First-principles data

r2SCAN molecular dynamics predicts that the recoil ejection of N from the surface of bare GaN(10-10) (kick along the outward normal to the N atom, which has 3 N-Ga bonds to the surface and is outermost, 0.99 nm² cell at 0 K, one trajectory after a recoil of 8.135 eV) has a restoring force on the nitrogen atom at t = 68.63 fs of 0.45 eV/Å and a restoring force on the nitrogen atom at t = 87.64 fs of 0.20 eV/Å.